Crystal & Symmetry & System & Method & min. Hf-O distance at max. stress (neighbors defined at zero strain) [Å] & Largest separation of initially neighbouring hafnium and oxygen atoms at the highest stress reached [Å] & min. O-O distance at max. stress (neighbors defined at zero strain) [Å] & Largest separation of initially neighboring oxygen atoms at the highest stress reached [Å] \\
\hline
HfO2 & Pca2_1, No. 29 & polar orthorhombic structure, axes b < c < a, in tension along [001], other stresses relaxed & DFT (r2SCAN) & 2.01 & 2.37 & 2.5 & 2.76 \\